Simulation summary

Within rVV10, C3H3BrO2 (Cmc21) (at 2 GPa) is found to have a strong-absorption edge at α = 10 × 10⁴ cm⁻¹ of 2.670 eV, a reflectance R at λ = 589 nm of 15.89 %, a n at 589 nm of 2.326, an extinction coefficient at 589 nm of 0.000, a n at 193 nm of 1.658 and an extinction coefficient at 193 nm of 0.375.